Computed values

Calculations on the reaction ZrCl4 → ZrCl3* + Cl* on amorphous Si3N4 with 4.3 NH2 and 4.3 NH per nm² (1.16 nm² cell) with r2SCAN+rVV10 (remark: one patch of a glass that a learned potential made; the slab has a lower form) yield a dTS(Cl–Si) of the bond formed in the reaction of 2.42 Å, a N–Si separation at the saddle point for the bond that breaks of 2.73 Å and a lower limit of the transition-state imaginary frequency of 147 cm⁻¹.